DFT results

Task: estimate the rev-vdW-DF2 result for C6H6 adlayer on the Ru(10-11) surface (lateral cell area: 1.59 nm²) (remark: not checked against measurements).
Answer: mean energy of adsorption per adsorbed species at 0.6 nm⁻² (more negative = stronger binding, zero = unbound) -2.70 eV, mean energy of adsorption per adsorbed species at 1.3 nm⁻² (more negative = stronger binding, zero = unbound) -2.63 eV, mean energy of adsorption per adsorbed species at 1.9 nm⁻² (more negative = stronger binding, zero = unbound) -2.48 eV and mean energy of adsorption per adsorbed species at 2.5 nm⁻² (more negative = stronger binding, zero = unbound) -2.39 eV